{"compound": "hydroxylated α-quartz SiO2(0001) (9.7 geminal silanols/nm²)", "system": "etch step (*O)Si(OH)3 + H2O(g) + H2O(g) → *OH + H2O(g) + Si(OH)4(g) (H2O breaking the last Si-O back bond, with a second H2O as the proton's relay; once the site has reacted with 1 H2O), 1.44 nm² cell", "method": "transition-state theory on rev-vdW-DF2//r²SCAN+rVV10", "remark": "r2SCAN+rVV10 missed its lab check on barriers; a higher saddle may lie on the way; the products lie above the transition state", "log10 of the rate constant of crossing the barrier in s⁻¹ (from the adsorbed state, 25 °C)": -25.6, "log10 of the rate constant of crossing the barrier in s⁻¹ (from the adsorbed state, 250 °C)": -9.9, "log10 of the rate constant of crossing the barrier in s⁻¹ (from the adsorbed state, 600 °C)": -1.6}
{"compound": "Re adatom on a freestanding 2H-WSe2 monolayer", "method": "r²SCAN+rVV10", "most stable charge with Fermi level in mid gap [e]": 0.00}
{"compound": "Si(001)-(2×1):Cl surface", "system": "band of the symmetric Si-Cl stretch of Cl bonded to Si (mixed with the Ge-Si stretch of Si bonded to three Cl and Ge; one mode per cell) at the reacting site after the step SiCl2(g) + Cl* → SiCl3* (at a surface Ge atom next to Ge), 2.4 nm² cell", "method": "PBEsol", "remark": "the product may have lower forms", "harmonic wavenumber [cm-1]": 498}
{"compound": "zb-Zn0.67Mg0.33O:La with La on 12.5% of cation sites and compensating cation vacancies on 6.25%", "system": "stress-free, one quasi-random Zn23Mg16La6O48 cell", "method": "HSE06 on r²SCAN+rVV10 geometries", "remark": "this method missed its lab check", "theoretical band gap (counting any defect levels) [eV]": 3.5}
{"compound": "amorphous InGaZnO4 of low density (4.75 g/cm³)", "system": "Zn atom (bonded to 4 O; 3.28 Å from the defect) at an O vacancy holding two H (charge 0; as two H on metals; the missing O was bonded to 2 In, 1 Ga and 1 Zn; nearest metals In at 2.0 Å, Ga at 2.3 Å, Zn at 2.6 Å, In at 2.6 Å and Zn at 3.5 Å)", "method": "r2SCAN", "remark": "not checked against measurements; a learned potential made the glass; includes a lasting rearrangement of the glass; with the core hole its sign may differ", "initial-state Zn 1s binding-energy shift (relative to its element's mean in the defect-free film) [eV]": 0.48, "initial-state Zn 1s binding-energy shift (relative to the same atom without the defect) [eV]": 0.12}
{"compound": "α-Al2O3", "space_group": "R-3c", "system": "Cr on Al's site, charge +1, spin 1, about C1 symmetry, nucleus: O with 1 Cr at 1.87 Å and 3 Al at 1.88 to 2.01 Å, 1.87 Å from the atom with the most spin", "method": "r²SCAN on HSE06 geometries", "remark": "in a test radical the isotropic part was over 25% off the all-electron value", "isotropic ¹⁷O hyperfine coupling a [MHz]": 0.33, "axial ¹⁷O hyperfine coupling b (A∥ = a + 2b) [MHz]": 1.88}
{"compound": "amorphous Ga-Zn oxide (Ga:Zn = 5:1)", "system": "O atom (neighbours Ga at 1.83 Å (which has 4 O), Ga at 1.96 Å (5 O), Ga at 1.97 Å (5 O)), defect-free, quenched sample 7", "method": "LAK ΔSCF on r²SCAN geometries", "remark": "not checked against measurements; a learned potential made the glass", "core-level O 1s binding-energy shift (relative to its element's mean in the defect-free film) [eV]": -0.47}
{"compound": "rhombohedral bismuth telluride", "space_group": "#166", "system": "interstitial P atom", "method": "r²SCAN+rVV10 with HSE06 band edges", "remark": "a lower state may be missing; spin-orbit coupling matters here, and is left out; this method missed its lab check", "transition level above valence band (+3/-1) [eV]": 0.48, "transition level below conduction band (+3/-1) [eV]": 0.36}